Crystal  Symmetry  Case  Functional  Remark  CBM depth below vacuum [eV]  experiment
tetradymite-type Bi2Te2Se  R-3m  sheet, 3 layers  r2SCAN  -  4.6  -
BN  -  Si_B defect in a sheet, 6.25% Si  LDA  -  3.2  -
(11-20) Al2Ga3As5 surface  R3m  4.1 Å film  PBE+D3(BJ)  -  3.5  -
rutile TiO2  P42/mnm  (001) surface, 7.4 Å film  PBE+U  -  3.5  TiO2 (rutile, P42/mnm): electron affinity 3.9 eV (approximate)
alpha-SnO  P4/nmm  sheet, 1 layer  optB88-vdW  -  2.2  SnO (P4/nmm): electron affinity 3.8 eV (printed film about 4 nm thick, UPS)
(110) SnS2 surface  I-42d  7.8 Å film  r2SCAN  -  4.7  SnS2 (P-3m1): electron affinity 4.16 eV (single crystal, 300 K, slight surface contamination, possible band bending, XPS and IPES)
BiSb3S3Te3  -  freestanding sheet  PBE  doubtful  4.2  -
(100) AlPS4 surface  I-4  8.3 Å film  HSEsol  -  4.1  -
(110) Sn4PbTe5 surface  I4/mmm  12.9 Å film  PBEsol  -  3.7  -
(11-20) GeSiCSn surface  R3m  3.7 Å film  PBEsol  -  4.1  -
In2GaAl2As5  Cm  (010) surface, 8.3 Å film  PW91  -  3.9  -
MoWS2Te2  Cm  freestanding sheet, 2 layers  r²SCAN+rVV10  -  4.1  -